First-principles data

K₂Ba₂SCl₄ (C2/m) | DFT-r2SCAN | mass density 2.64 g cm⁻³ | signed distance to the hull of all other phases (positive above) 78 meV/atom | crystal binding energy relative to isolated atoms 3.99 eV/atom
CaNiScO₄ (P2₁/c) | r²SCAN+U | mass density 4.36 g cm⁻³ | signed distance to the hull of all other phases (positive above) 51 meV/atom
NbO(PO₄) (niobyl phosphate) (P4̄m2) | DFT-r2SCAN | mass density 4.04 g cm⁻³ | signed distance to the hull of all other phases (positive above) 24 meV/atom | crystal binding energy relative to isolated atoms 6.08 eV/atom
FeCo3Rh4Si4 (Pm) | DFT-PBEsol | mass density 8.92 g cm⁻³ | signed distance to the hull of all other phases (positive above) 33 meV/atom | DOS at the Fermi level 0.85 per eV per atom
ScMgNi₅ (P3m1) | DFT-r2SCAN | mass density 6.70 g cm⁻³ | signed distance to the hull of all other phases (positive above) 12 meV/atom | crystal binding energy relative to isolated atoms 4.46 eV/atom | DOS at the Fermi level 0.70 per eV per atom
Th₁₄Hf₇TiO₄₄ (P1) | DFT-r2SCAN | mass density 9.57 g cm⁻³ | signed distance to the hull of all other phases (positive above) 42 meV/atom | crystal binding energy relative to isolated atoms 7.88 eV/atom
Ba₃YN₃ (C2/m) | DFT-r2SCAN | mass density 4.52 g cm⁻³ | signed distance to the hull of all other phases (positive above) 115 meV/atom | crystal binding energy relative to isolated atoms 4.41 eV/atom | DOS at the Fermi level 0.42 per eV per atom
HfTiO4 (I41md), no spin | DFT-r2SCAN | mass density 7.00 g cm⁻³ | crystal binding energy relative to isolated atoms 7.25 eV/atom; vs measured: HfTiO4 (Pbcn): density = 7.21 g/cm³